Simulation summary

Formula; Space group; Case; Theory; Remark; Result
ZB gallium(III) arsenide; -; Pt_Ga center, -2 charge state, S = 1/2, symmetry close to Cs; DD-PBE0 on HSE06 geometries; -; "total spin population on the As atoms 0.45 electrons; total spin population on the Ga atoms 0.17 electrons; total spin population on the Pt atoms 0.38 electrons"
4H-SiC; P63mc; As on Si's site next to Si on C's site, 4H polytype, charge 0, spin 1/2, on the hexagonal site of C and the quasi-cubic site of Si, about Cs symmetry; r2SCAN on HSE06 geometries; this charge is never the stable one; "total spin population on the As atoms 0.16 electrons; total spin population on the C atoms 0.52 electrons; total spin population on the Si atoms 0.33 electrons"
argutite (germanium oxide); -; As_Ge–F_O center, +1 charge state, S = 1/2, symmetry close to Cs; HSE06; this charge is never the stable one; "total spin population on the As atoms 0.34 electrons; total spin population on the F atoms 0.06 electrons; total spin population on the Ge atoms 0.04 electrons; total spin population on the O atoms 0.55 electrons"